Calculated properties

According to a mean-field microkinetic model on RPBE//rev-vdW-DF2 (worse than guessing on published processes), thermal-mode ALD Mo on Mo(110) (precursor: MoO$_{2}$F$_{2}$, co-reactant: B$_{2}$H$_{6}$) (doses: 10 Pa for 2 s then 100 Pa for 10 s, with 5 s purges) (remark: this model missed its lab check; saturation is unsure, as dense layers rebuild the surface; no growth of Mo, with solid MoB2 favoured; that may be false, as this functional puts deposition too far uphill) has a net Mo growth per cycle (100 °C) of 0.00 atoms/nm².
At the a mean-field microkinetic model on r2SCAN+rVV10//rev-vdW-DF2 (worse than guessing on published processes) level, thermal AB-cycle ALD of Mo$_{3}$Si (A = MoO$_{2}$Cl$_{2}$, B = SiH$_{3}$N(CH$_{3}$)$_{2}$) on Si-terminated Mo$_{3}$Si(110) (doses: 10 Pa for 2 s then 100 Pa for 10 s, with 5 s purges) (remark: this model missed its lab check; some by-products' volatility is assumed; saturation is unsure, as dense layers rebuild the surface; no growth of Mo3Si, with solid C favoured; that may be false, as this functional puts deposition too far uphill) shows a net Mo growth per cycle (200 °C) of 0.00 atoms/nm² and a net Si growth per cycle (200 °C) of 0.00 atoms/nm².
At the a mean-field microkinetic model on r2SCAN+rVV10//rev-vdW-DF2 (worse than guessing on published processes) level, thermal ALD of MoSi2 on Si-terminated hexagonal MoSi2(10-11) from MoCl4, then SiHCl3, then H2 (doses: 10 Pa for 2 s then 100 Pa for 10 s then 100 Pa for 10 s, with 5 s purges) (remark: this model missed its lab check; some by-products' volatility is assumed; saturation is unsure, as dense layers rebuild the surface; self-limited growth, off the film's composition; the amount may depend on the film's assumed reach) shows a net Mo growth per cycle (300 °C) of 1.2 atoms/nm², a net Si growth per cycle (300 °C) of 0.69 atoms/nm², a net Mo growth per cycle (400 °C) of 3.1 atoms/nm² and a net Si growth per cycle (400 °C) of 2.4 atoms/nm².